formula; system; functional; remark; core-electron binding energy shift ΔCEBE of Ga 2p from the Ga mean in the defect-free film [eV]
In-Ga-O in the amorphous phase (In:Ga at. ratio 1:5); "Ga atom (neighbours O at 1.84, 1.85, 1.86 and 1.88 Å; nearest metal Ga at 3.16 Å; 2.27 Å from the defect) at an O vacancy (charge +2; the missing O was bonded to 1 In and 2 Ga; nearest metals Ga at 1.9 Å, In at 2.2 Å, Ga at 2.3 Å, Ga at 3.2 Å and Ga at 3.3 Å)"; r²SCAN ΔSCF; "not checked against measurements; a learned potential made the glass; without the cell's charged background, about 0.2 eV higher per unit of positive charge"; 0.61